An O atom (bonded to 2 In, 1 Ga and 1 Zn at 1.86 to 2.50 Å) in amorphous In-Ga-Zn-O (In:Ga:Zn = 2:2:1) (undefected host, quenched structure no. 8) was studied in r2SCAN with semicore states (remark: such values missed their lab check; a learned potential made the glass), where its quadrupole coupling C_Q of ¹⁷O equals 5.84 MHz.